DFT results

Compound	System	Functional	Remark	Result
NiSi(010) (bare, space group Pnma, shortest axis b)	reaction C5H14NSi* → CH2* + C4H12NSi* at a full inhibitor layer of (dimethylamino)trimethylsilane (bound by SiMe3(NMe2) → SiC5H14N* + ½ H2; 0.9 per nm²), 1.13 nm² cell	r2SCAN+rVV10	this method missed its lab check on layers' densities and losses; the slab has a lower form	reaction barrier 2.07 eV
bare TiC(100) slab	reaction HfCp(NMe2)3 → Hf(NMe2)3* + C5H5* (HfCp(NMe2)3 = (cyclopentadienyl)tris(dimethylamido)hafnium), 1.21 nm² cell	optB88-vdW//r2SCAN+rVV10	r2SCAN+rVV10 missed its lab check on barriers; a higher saddle may lie on the way; a structure isn't fully relaxed; the saddle covers only part of the step	E$_{TS}$ − E$_{IS}$, with the adsorbed state as initial state (IS) 1.04 eV; E$_{TS}$ − E(separated reactants) -0.57 eV
SiO$_{2}$ (amorphous, dried, strained exposed Si, 1.4 free OH/nm²)	reaction Hf(MeCp)2Me(OMe) → Hf(MeCp)2(OMe)* + Me* (opening one of the surface's Si-O bonds; Hf(MeCp)2Me(OMe) = methoxo(methyl)bis(methylcyclopentadienyl)hafnium), 1.45 nm² cell	optB88-vdW//r2SCAN+rVV10	r2SCAN+rVV10 missed its lab check on barriers; a higher saddle may lie on the way; one patch of a glass that a learned potential made; the slab has a lower form	E$_{TS}$ − E$_{IS}$, with the adsorbed state as initial state (IS) 0.95 eV; E$_{TS}$ − E(separated reactants) -1.31 eV
clean Ru(0001)	reaction C2F3O2* + H2O → CF3COOH + OH* at a full inhibitor layer of CF3COOH (bound by CF3COOH → C2O2F3* + ½ H2; 6.3 per nm²), 1.57 nm² cell	optB88-vdW//r2SCAN+rVV10	r2SCAN+rVV10 missed its lab check on layers' densities and losses	E$_{TS}$ − E$_{IS}$, with the adsorbed state as initial state (IS) 1.16 eV; E$_{TS}$ − E(separated reactants) 0.07 eV; ΔE, separated reactants → adsorbed products -0.09 eV; E(separated products) − E(separated reactants) -0.33 eV; desorption energy of the gaseous by-product -0.24 eV
amorphous HfO$_{2}$ with an OH density of 6.7 nm⁻², functionalized through Ru(chd)(CO)$_{3}$ → Ru(chd)(CO)$_{2}$* + CO, chd = cyclohexadiene	reaction Ru(chd)(CO)2* + H2 → Ru(chd)(CO)2(H2) (which leaves the surface), 1.19 nm² cell	ωB97M-V//r2SCAN+rVV10	not checked against measurements; one patch of a glass that a learned potential made	E$_{TS}$ − E$_{IS}$, with the adsorbed state as initial state (IS) 0.55 eV; E$_{TS}$ − E(separated reactants) 0.43 eV; ΔE, separated reactants → adsorbed products -0.08 eV; E(separated products) − E(separated reactants) 0.87 eV; desorption energy of the gaseous by-product 0.94 eV
bare TiN(100) slab	reaction C4H10N* + H2 → BuNH2 + H* at a full inhibitor layer of butylamine (bound by BuNH2 → C4H10N* + ½ H2; 5.6 per nm²), 1.78 nm² cell	rev-vdW-DF2//r2SCAN+rVV10	r2SCAN+rVV10 missed its lab check on layers' densities and losses	E$_{TS}$ − E$_{IS}$, with the adsorbed state as initial state (IS) 0.27 eV; E$_{TS}$ − E(separated reactants) 0.22 eV; ΔE, separated reactants → adsorbed products -0.32 eV; E(separated products) − E(separated reactants) 1.39 eV; reaction energy between isolated reactants and isolated products, surface annealed 1.06 eV; desorption energy of the gaseous by-product 1.71 eV
(2×1)-O/W(110) with 1/2 ML of O at 3-fold sites	reaction Ru(EtCp)2 → C14H17Ru* + H* (by C-H scission, on the surface's metal atoms; Ru(EtCp)2 = bis(ethylcyclopentadienyl)ruthenium), 1.13 nm² cell	rev-vdW-DF2//r2SCAN+rVV10	r2SCAN+rVV10 missed its lab check on barriers	E$_{TS}$ − E$_{IS}$, with the adsorbed state as initial state (IS) 0.59 eV; E$_{TS}$ − E(separated reactants) -0.26 eV
wurtzite CoO(0001) with 5.7 bridging OH per nm² (a model of cobalt's native oxide)	reaction RuCpEt(CO)2 → C9H9O2Ru* + H* (by C-H scission; RuCpEt(CO)2 = dicarbonyl(cyclopentadienyl)(ethyl)ruthenium), 1.40 nm² cell	rev-vdW-DF2//r2SCAN+rVV10	r2SCAN+rVV10 missed its lab check on barriers; a lower path may exist; this method nearly closes the oxide's gap	E$_{TS}$ − E$_{IS}$, with the adsorbed state as initial state (IS) 1.16 eV; E$_{TS}$ − E(separated reactants) 0.63 eV
NH$_{2}$/H-terminated Si(100)-(2×1) (one of each per dimer, all NH$_{2}$ on the same side of the dimer row)	reaction N-H* + RuCp2 → N-Ru(C5H5)* + CpH (RuCp2 = bis(cyclopentadienyl)ruthenium), 1.18 nm² cell	r2SCAN+rVV10	this method missed its lab check on barriers; a higher saddle may lie on the way	E$_{TS}$ − E$_{IS}$, with the adsorbed state as initial state (IS) 2.32 eV; E$_{TS}$ − E(separated reactants) 1.63 eV
hydroxylated hexagonal La2O3(0001), with 10.0 OH per nm²	reaction O-H* + Hf(NMe2)4 → O-Hf(NMe2)3* + HNMe2 (Hf(NMe2)4 = tetrakis(dimethylamido)hafnium), 1.20 nm² cell	r2SCAN+rVV10	this method missed its lab check on barriers; a lower path may exist; includes a rearrangement of the surface; other bonds change too; the slab has a lower form; the surface has many forms, and lower ones may exist	E$_{TS}$ − E$_{IS}$, with the adsorbed state as initial state (IS) 0.30 eV
native-oxide model for ruthenium consisting of a disordered RuO$_{2}$ layer on Ru(0001) with 3.8 OH per square nanometre	reaction O-H* + hexyne → O-(hexyne·H)* (hexyne = 3-hexyne), 1.57 nm² cell	optB88-vdW//r2SCAN+rVV10	r2SCAN+rVV10 missed its lab check on barriers; a structure isn't fully relaxed; its electronic state is in doubt; one patch of a glass that a learned potential made; other bonds change too; the path was followed in a higher electronic state	E$_{TS}$ − E$_{IS}$, with the adsorbed state as initial state (IS) 1.60 eV; E$_{TS}$ − E(separated reactants) 0.37 eV; largest on-path barrier, referenced to a local minimum along the path 1.64 eV
amorphous MoO3 with 4.1 OH per nm² (a model of molybdenum's native oxide), carrying the product of O-H* + MoF6 → O-MoF5* + HF	reaction MoF5* + H2 → MoHF4* + HF, 1.46 nm² cell	r2SCAN+rVV10	not checked against measurements; from a constrained structure, not a true saddle; one patch of a glass that a learned potential made; the precursor's own reaction is doubtful	E$_{TS}$ − E$_{IS}$, with the adsorbed state as initial state (IS) 1.48 eV; E$_{TS}$ − E(separated reactants) 1.41 eV
Si$_{0.5}$Ge$_{0.5}$(100)-(2×1) with the dangling bond of each dimer atom saturated by one H	reaction Ge-H* + Si3H8 → Ge-SiH3* + SiH3(SiH3), 1.22 nm² cell	optB88-vdW//r2SCAN+rVV10	r2SCAN+rVV10 missed its lab check on barriers; one random arrangement of the alloy	E$_{TS}$ − E$_{IS}$, with the adsorbed state as initial state (IS) 2.14 eV; E$_{TS}$ − E(separated reactants) 1.55 eV
native oxide of tungsten, modeled as amorphous WO$_{3}$ with 4.1 OH per nm²	reaction C2H5O* + H2O → EtOH + OH* at a full inhibitor layer of ethanol (bound by EtOH + OH* → C2H5O* + H2O; 3.4 per nm²), 1.46 nm² cell	rev-vdW-DF2//r2SCAN+rVV10	r2SCAN+rVV10 missed its lab check on layers' densities and losses; a lower path may exist; one patch of a glass that a learned potential made	E$_{TS}$ − E$_{IS}$, with the adsorbed state as initial state (IS) 1.43 eV; E$_{TS}$ − E(separated reactants) 0.92 eV
dimerized Ge(100)-(2×1) surface saturated with one H atom per dimer atom	reaction Ge-H* + Si2H6 → Ge-SiH2(SiH3)* + H2, 1.28 nm² cell	ωB97M-V//r2SCAN+rVV10	r2SCAN+rVV10 missed its lab check on barriers; other bonds change too	E$_{TS}$ − E$_{IS}$, with the adsorbed state as initial state (IS) 2.29 eV; E$_{TS}$ − E(separated reactants) 1.78 eV
NH$_{2}$/NH-terminated amorphous Si$_{3}$N$_{4}$ (4.3 NH$_{2}$/nm², 4.3 NH/nm²)	reaction N-H* + Hf(NMe2)4 → N-Hf(NMe2)3* + HNMe2 (Hf(NMe2)4 = tetrakis(dimethylamido)hafnium) at a full inhibitor layer of pinacolborane (bound by HBpin + H* → BC6H12O2* + H2; 1.7 per nm²), less one molecule per cell,, 1.16 nm² cell	r2SCAN+rVV10	not checked against measurements; crowded by its periodic images; its edge-sharing tetrahedra may be unusually reactive; one patch of a glass that a learned potential made; the slab has a lower form	E$_{TS}$ − E$_{IS}$, with the adsorbed state as initial state (IS) 0.22 eV
GaN(0001) with 3/4 ML OH and 1/4 ML H$_{2}$O on the top-layer Ga atoms	reaction O-H* + Ru(tmm)(CO)3 → O-Ru(CO)3(tmm·H)* (Ru(tmm)(CO)3 = tricarbonyl(trimethylenemethane)ruthenium), 1.05 nm² cell	rev-vdW-DF2//r2SCAN+rVV10	r2SCAN+rVV10 missed its lab check on barriers; other bonds change too; the polar slab has an unscreened field; the slab has a lower form	E$_{TS}$ − E$_{IS}$, with the adsorbed state as initial state (IS) 1.35 eV; E$_{TS}$ − E(separated reactants) 0.94 eV
amorphous Al$_{2}$O$_{3}$ with 7.2 OH/nm²	reaction [C6H5FN]* + MoCl5 → Cl* + [C6H5FN]MoCl4 at a full inhibitor layer of FC6H4NH2 (bound by FC6H4NH2 + OH* → C6H5NF* + H2O; 3.6 per nm²), 1.11 nm² cell	rev-vdW-DF2//r2SCAN+rVV10	not checked against measurements; from a constrained structure, not a true saddle; one patch of a glass that a learned potential made; the adsorbed precursor is ionized, so this holds only at about one per cell; the constraint may raise the top; the slab has a lower form	E$_{TS}$ − E$_{IS}$, with the adsorbed state as initial state (IS) 1.42 eV
clean Cu(111)	reaction C2H2N3* + H2O → triazole + OH* at a full inhibitor layer of 1,2,4-triazole (bound by triazole → C2H2N3* + ½ H2; 5.4 per nm²), 1.48 nm² cell	RPBE//r2SCAN+rVV10	r2SCAN+rVV10 missed its lab check on layers' densities and losses; from a constrained structure, not a true saddle; includes a rearrangement of the surface; other bonds change too	E$_{TS}$ − E$_{IS}$, with the adsorbed state as initial state (IS) 0.04 eV
clean Mo(110)	reaction C6H5* + H2 → C6H6 + H* at a full inhibitor layer of C6H6 (bound by C6H6 → C6H5* + ½ H2; 2.6 per nm²), 1.54 nm² cell	RPBE//r2SCAN+rVV10	r2SCAN+rVV10 missed its lab check on layers' densities and losses; a lower path may exist	E$_{TS}$ − E$_{IS}$, with the adsorbed state as initial state (IS) 0.72 eV; E$_{TS}$ − E(separated reactants) 0.79 eV; largest on-path barrier, referenced to a local minimum along the path 0.88 eV
bare WC(0001) with an outermost W layer	reaction Ru(tmm)(CO)3 → C7H5O3Ru* + H* (by C-H scission; Ru(tmm)(CO)3 = tricarbonyl(trimethylenemethane)ruthenium), 0.88 nm² cell	rev-vdW-DF2//r2SCAN+rVV10	r2SCAN+rVV10 missed its lab check on barriers; the adsorbed molecule has a nearly broken bond	E$_{TS}$ − E$_{IS}$, with the adsorbed state as initial state (IS) 0.58 eV
clean Ir(111)	reaction HfCp(NMe2)3 → Hf(NMe2)3* + C5H5* (HfCp(NMe2)3 = (cyclopentadienyl)tris(dimethylamido)hafnium), 1.02 nm² cell	rev-vdW-DF2//r2SCAN+rVV10	r2SCAN+rVV10 missed its lab check on barriers; crowded by its periodic images; the adsorbed molecule has a nearly broken bond	E$_{TS}$ − E$_{IS}$, with the adsorbed state as initial state (IS) 1.79 eV
bare TiSi$_{2}$(001) in the C54 phase	reaction C5H13O2Si* + H2O → C5H14O3Si + H* at a full inhibitor layer of trimethoxy(propyl)silane (bound by Si(nPr)(OMe)3 → SiC5H13O2* + CH3O*; 1.3 per nm²), 1.57 nm² cell	r2SCAN+rVV10	this method missed its lab check on layers' densities and losses; a higher saddle may lie on the way; other bonds change too; the slab has a lower form	E$_{TS}$ − E$_{IS}$, with the adsorbed state as initial state (IS) 1.00 eV; E$_{TS}$ − E(separated reactants) 0.09 eV